First-principles data

We ran PBE+D3(BJ) on Cs2InBiBr4Cl2 (I4/mmm) (remark: doubtful: it includes the strain energy of another functional's geometry) and found that its energy relative to the composition-weighted average of Cs2InBiCl6 and Cs2InBiBr6 in their Fm-3m forms is 1.661 meV per atom.
We ran HSE on Cs2InBiBr5Cl (I4mm) (remark: doubtful: it includes the strain energy of another functional's geometry) and found that its energy relative to the composition-weighted average of Cs2InBiCl6 and Cs2InBiBr6 in their Fm-3m forms is 0.737 meV per atom.